Computed values

Compound & Space group & System & Method & Remark & Result & experiment \\
\hline
zinc-blende SiGe & F-43m & - & DFT-r2SCAN & - & formation energy 0.0 eV/atom & - \\
SrCaFe4As4 & Cmmm, #65 & - & BLYP & - & density of states within about 0.4 eV of the Fermi level 0.727 states/eV per atom & - \\
YScAl2N4 & P1 & - & DFT-PBEsol & - & formation energy -1.5 eV/atom & - \\
TaAl & R-3m, #166 & - & DFT-PBE & - & volume 17 Å³/atom & - \\
MoSTe & R3m, #160 & - & DFT (LDA) & - & calculated smallest direct gap 1.521 eV & - \\
HfZrBr7Cl & P1, #1 & - & optB88-vdW & - & calculated band gap 2.7 eV & - \\
LaScAl2O6 & Imm2 & Ge substituting for Al, 1 in 8 & DFT-PBEsol & doubtful & net spin moment of the cell 0.259 μB; largest spin moment on one atom 0.050 μB & - \\
bcc Fe & - & (1 1 0) slab, t_film = 12.0 Å & EAM (force field) & - & surface energy 1.7 J/m2 & Fe (bcc, Im-3m): mean surface energy = 2.1 J/m² \\
TiVO4 & Cmmm, #65 & (0 1 0) slab, t_film = 6.5 Å & BLYP & - & ionization energy 4.8 eV & - \\
Mg3ZnO4 & R-3m, #166 & N dopant on an O site (next to 6 Mg), 1 of 36 replaced & MACE-MPA-0 (machine-learned potential) & - & substitution energy 5.0 eV & - \\
InCu3O2 & R-3m, #166 & - & DFT-PBE & - & density of states within about 0.4 eV of the Fermi level 0.104 states/eV per atom & - \\
Be6MnFeCo2Zn6 & I-42m, #121 & - & DFT (LDA) & - & volume 10 Å³/atom & - \\